{"formula": "CaIn2O4", "sg": "Fd-3m", "case": "ion: Ca, by: vacancy, directions: 3", "xc": "r2SCAN (on a learned potential's structures, which DFT didn't relax again where its forces were small, with any size correction from that potential's own relaxations)", "migration barrier for Ca by vacancies in all three directions [eV]": 0.52}